{"formula": "O vacancy decorated with 2 F atoms near the amorphous Al₂O₃/amorphous InGaZnO₄ interface", "case": "0.4 Å into the amorphous Al2O3 from interface 2", "xc": "HSE", "remark": "one site in one model; includes a wider rearrangement of the stack; an unsure charge correction; a lower structure may be missing; not checked against measurements", "total binding energy with respect to 2 isolated F atoms (positive = stable), Fermi level at the a-InGaZnO₄ valence band edge [eV]": 3.98, "Eb relative to 2 free F atoms (positive if bound), EF at midgap of a-InGaZnO₄ [eV]": 6.60, "−ΔE for the capture of 2 free F atoms, EF at the CBM of a-InGaZnO₄ [eV]": 9.22}
{"formula": "O vacancy decorated with 2 F atoms near the amorphous HfO₂/amorphous InGaZnO₄ interface", "case": "0.0 Å into the amorphous HfO2 from interface 1", "xc": "HISS", "remark": "one site in one model; includes a wider rearrangement of the stack; a lower structure may be missing; not checked against measurements", "E_bind(2 F) referenced to free atoms, positive for binding, q = +2 for both initial and final states [eV]": 5.86, "total binding energy with respect to 2 isolated F atoms (positive = stable), Fermi level at the a-InGaZnO₄ valence band edge [eV]": 5.86, "Eb relative to 2 free F atoms (positive if bound), EF at midgap of a-InGaZnO₄ [eV]": 5.86, "−ΔE for the capture of 2 free F atoms, EF at the CBM of a-InGaZnO₄ [eV]": 8.65}
{"formula": "O vacancy decorated with 2 F atoms near the amorphous SiO₂/amorphous InGaZnO₄ interface", "case": "3.1 Å into the amorphous InGaZnO4 from interface 2", "xc": "HISS", "remark": "one site in one model; a lower structure may be missing; not checked against measurements", "total binding energy with respect to 2 isolated F atoms (positive = stable), Fermi level at the a-InGaZnO₄ valence band edge [eV]": 3.57, "Eb relative to 2 free F atoms (positive if bound), EF at midgap of a-InGaZnO₄ [eV]": 7.12}
{"formula": "O vacancy decorated with 2 F atoms near the amorphous HfO₂/amorphous InGa₃Zn₂O₈ interface", "case": "0.1 Å into the amorphous HfO2 from interface 2", "xc": "HISS", "remark": "one site in one model; the defect moves or rebonds away from this site; a lower structure may be missing; includes a wider rearrangement of the stack; not checked against measurements", "E_bind(2 F) referenced to free atoms, positive for binding, q = +2 for both initial and final states [eV]": 5.14, "total binding energy with respect to 2 isolated F atoms (positive = stable), Fermi level at the a-InGa₃Zn₂O₈ valence band edge [eV]": 5.14}
{"formula": "an O vacancy with added 2 F near the interface of amorphous Al2O3 on bixbyite In2O3(001)", "case": "1.2 Å into the amorphous Al2O3 from interface 1", "xc": "HISS", "remark": "one site in one model; a lower structure may be missing; not checked against measurements", "binding energy (positive if bound) relative to 2 free F atoms (Fermi level at the VBM of bixbyite In2O3) [eV]": 2.49, "binding energy (positive if bound) relative to 2 free F atoms (Fermi level at mid-gap of bixbyite In2O3) [eV]": 6.04, "binding energy (positive if bound) relative to 2 free F atoms (Fermi level at the CBM of bixbyite In2O3) [eV]": 9.58}
{"formula": "an O vacancy with added 2 F near the interface of amorphous HfO2 on amorphous InGaZn4O7", "case": "6.7 Å into the amorphous InGaZn4O7 from interface 1", "xc": "HSE", "remark": "one site in one model; a nearby site is lower; a lower state of another sort isn't counted; not checked against measurements", "E_bind(2 F) referenced to free atoms, positive for binding, q = 0 for both initial and final states [eV]": 8.90}
{"formula": "a regular C-C bond with added 2 F near the interface of SiO2 on the polar faces of 4H-SiC (model 4)", "case": "1.1 Å into the 4H-SiC from interface 1, the Si face, (0001), of 4H-SiC against SiO2", "xc": "HISS", "remark": "one site in one model; the defect moves or rebonds away from this site; the passivant doesn't stay bonded at the defect; not checked against measurements", "E_bind(2 F) referenced to free atoms, positive for binding, q = +1 for both initial and final states [eV]": 5.85}
{"formula": "O vacancy decorated with 2 F atoms near the amorphous Al₂O₃/amorphous InGaZn₄O₇ interface", "case": "0.2 Å into the amorphous InGaZn4O7 from interface 2", "xc": "HSE", "remark": "one site in one model; not checked against measurements", "E_bind(2 F) referenced to free atoms, positive for binding, q = 0 for both initial and final states [eV]": 9.85, "−ΔE for the capture of 2 free F atoms, EF at the CBM of a-InGaZn₄O₇ [eV]": 9.85}
{"formula": "O vacancy decorated with 2 F atoms near the amorphous HfO₂/amorphous SiO₂ interface", "case": "0.3 Å into the amorphous HfO2 from interface 1", "xc": "r²SCAN", "remark": "one site in one model; not checked against measurements", "E_bind(2 F) referenced to free atoms, positive for binding, q = 0 for both initial and final states [eV]": 11.30, "−ΔE for the capture of 2 free F atoms, EF at the CBM of a-HfO₂ [eV]": 11.30}
{"formula": "O vacancy decorated with 2 F atoms near the amorphous HfO₂/amorphous In₂O₃ interface", "case": "1.0 Å into the amorphous HfO2 from interface 1", "xc": "HSE", "remark": "one site in one model; a lower structure may be missing; not checked against measurements", "total binding energy with respect to 2 isolated F atoms (positive = stable), Fermi level at the a-In₂O₃ valence band edge [eV]": 4.59, "Eb relative to 2 free F atoms (positive if bound), EF at midgap of a-In₂O₃ [eV]": 6.63, "−ΔE for the capture of 2 free F atoms, EF at the CBM of a-In₂O₃ [eV]": 8.66}
{"formula": "an O vacancy with added 2 F near the interface of amorphous Al2O3 on amorphous SiO2", "case": "1.2 Å into the amorphous Al2O3 from interface 1", "xc": "HISS", "remark": "one site in one model; includes a wider rearrangement of the stack; not checked against measurements", "E_bind(2 F) referenced to free atoms, positive for binding, q = 0 for both initial and final states [eV]": 13.43, "−ΔE for the capture of 2 free F atoms, EF at the CBM of a-Al₂O₃ [eV]": 13.43}